Computed values

C at the Σ5 (001) twist grain boundary in bcc Mo, one solute atom per 0.99 nm²; PBEsol (remark: only its sign in r2SCAN was checked against measurements); change in Griffith work of interfacial separation per solute atom (Rice-Wang, negative if embrittling), solute kept at the site where cleavage finds it: 0.09 eV
Cl-for-O substitution in amorphous In-Ga oxide with 1 In to every 5 Ga, O site, d(Ga–O) = 1.84, 1.84, 1.92 Å in the defect-free cell; HISS (remark: a learned potential made the glass; not checked against measurements; one site in one model; includes a lasting rearrangement of the glass); reaction energy Er for occupying the vacant O site from ½Cl₂ (charge state going from 0 to +1, electron chemical potential at the CBM, negative if downhill): -1.16 eV; reaction energy Er for occupying the vacant O site from ½Cl₂ (charge state going from +2 to +1, electron chemical potential at the CBM, negative if downhill): -3.86 eV
gaseous C2F5I⁻, doublet, anion of: pentafluoroiodoethane; ωB97X-D3(BJ); highest F Hirshfeld spin population: 0.05; lowest integrated spin density on a single C atom (Hirshfeld partitioning): 0.04; highest C Hirshfeld spin population: 0.47; I Hirshfeld spin population: 0.36
breaking of the Mo-O bond in a cluster model of MoO₃, MoO₂(OH)-OMoO₂OH, on reaction with HF₂⁻ in the aqueous phase, 3 additional explicit water molecules, 1 M etchant, pathway in which the metal first binds the incoming group; r²SCAN-D4/SMD//B3LYP-D4 (remark: this method missed its lab check; in ωB97M-V/SMD it lies below a neighboring minimum, so is no barrier from that side; includes the metal's uptake of water; the metal may hold too few waters; forms with a further bridge, which can be much lower, were left out); ΔG‡ for Mo-O bond cleavage via TS3 measured from the separated reactants at 25 °C: -28.5 kJ mol⁻¹
P21/c ZrO₂ with 6.25% of the cations replaced by Si, coherent with the (001) plane of the polar phase at -3% biaxial strain, in its own most stable orientation, one SQS supercell (Zr₃₀Si₂O₆₄); LDA (remark: not checked against measurements); shortest axis of the pseudocubic unit cell: 4.854 Å; intermediate axis length of the pseudocubic unit cell: 5.080 Å; maximum pseudocubic lattice parameter: 5.352 Å
amorphous InGaZnO4 (cooled at 270 K/ps), O atom (bonded to 1 In, 1 Ga and 2 Zn; 3.72 Å from the defect) at an O vacancy holding two H (charge 0; as two H on metals; the missing O was bonded to 1 In, 1 Ga and 2 Zn; nearest metals Ga at 1.9 Å, Zn at 2.1 Å, Zn at 3.1 Å, In at 3.3 Å and In at 3.4 Å); HSE06 on r²SCAN geometries (remark: such values missed their lab check; a learned potential made the glass; includes a lasting rearrangement of the glass); C_Q(¹⁷O): 3.92 MHz
a-InGaZnO (In:Ga:Zn = 1:2:1), O atom (bonded to 3 In and 1 Ga; 2.60 Å from the defect) at an O vacancy holding two H (charge 0; as two H on metals; the missing O was bonded to 3 In; nearest metals In at 2.1 Å, In at 2.1 Å, In at 2.1 Å, Ga at 3.2 Å and Zn at 3.7 Å); LAK on r²SCAN geometries (remark: such values missed their lab check; a learned potential made the glass); C_Q(¹⁷O): -2.14 MHz
Ga₂O₃ in the amorphous phase, O atom (bonded to 3 Ga; 3.52 Å from the defect) at an O vacancy holding one H (charge +1; as H on metal; the missing O was bonded to 3 Ga; nearest metals Ga at 1.8 Å, Ga at 2.0 Å, Ga at 2.9 Å, Ga at 3.0 Å and Ga at 3.4 Å); LAK on r²SCAN geometries (remark: such values missed their lab check; a learned potential made the glass); C_Q(¹⁷O): 4.19 MHz
[Mn(NH₃)₅(H₂O)]2+ in water, geometry: octahedral, multiplicity: 6; B3LYP-D4/C-PCM with no outer waters; shortest bond length from Mn to ammonia: 2.273 Å; longest bond length from Mn to ammonia: 2.286 Å; Mn–OH2 bond length: 2.360 Å
BN (boron nitride) [No. 216], Sn substituting for B at the (111) coherent twin boundary, rotational twin, charge state +1; r²SCAN; Bader charge of Sn at the site nearest the fault plane: 2.22 e; d_min(Sn–X) at the site nearest the fault plane, X = any neighboring atom: 1.888 Å; Bader charge of Sn far from the fault: 2.22 e; nearest-neighbor distance of Sn far from the fault: 1.886 Å
a-InGaZnO (In:Ga:Zn = 5:1:3), In atom (bonded to 5 O; to 6 O without the defect; 3.33 Å from the defect) at an O vacancy holding two H (charge +2; as one H on metal and a hydroxyl; the missing O was bonded to 3 In and 1 Ga; nearest metals Ga at 1.8 Å, In at 2.3 Å, In at 2.3 Å, In at 2.3 Å and In at 3.5 Å); r²SCAN (remark: such values missed their lab check, which had only other elements; a learned potential made the glass); indium-115 quadrupolar coupling C_Q: 318 MHz; EFG tensor asymmetry: 0.40
gaseous ScCl3(thf), thf: tetrahydrofuran; PBE0-D3(BJ); permanent dipole moment: 7.38 D; HOMO energy level: -8.45 eV; theoretical HOMO-LUMO energy gap: 7.08 eV; zero-point vibrational energy: 322.9 kJ mol⁻¹; S°(298 K): 473 J/(mol K); harmonic frequency of the strongest IR band: 454 1/cm
N at a Σ = 13 (31-40)[0001] symmetric tilt GB in hexagonal close-packed Ru, solute coverage of one atom per 0.83 nm²; r²SCAN (remark: only its sign was checked against measurements; the host has moments that may be an artifact); change in Griffith work of interfacial separation per solute atom (Rice-Wang, negative if embrittling), solute kept at the site where cleavage finds it: -1.01 eV; change in work of separation per unit area (solute left in its as-cleaved position): -0.19 J/m2
C₂H₆ adsorption complex on clean Pt(111), molecular adsorption, coverage 0.94 nm⁻²; vdW-DF2 (remark: the same calculation in r2SCAN+rVV10 missed its lab check); E_slab+ads − E_slab − E_ads,free: -0.25 eV
the aqueous cleavage of the Si-O bond of Si(OH)3-OSO2OH (a cluster model of SiO2 in sulfuric acid) by OH⁻, 3 further explicit waters, etchant at 1 mol/L, an alternative to the lowest path found, associative path; r²SCAN-D4/SMD//B3LYP-D4 (remark: this method missed its lab check); Gibbs free energy barrier at 25 °C (largest rise from the reactants or any preceding minimum): 43.2 kJ mol⁻¹
5-layer stack of WSe2 in AbA BcB CbC BcB CaC stacking, site order: bottom to top, uppercase = anion; r²SCAN+rVV10 (remark: not checked against measurements); interlayer binding energy Eb per interface: 22.21 meV/Å²; potential step (top vacuum minus bottom vacuum): -95.6 mV; vertical electric polarisation P_2D (upwards taken as positive): -0.846 pC/m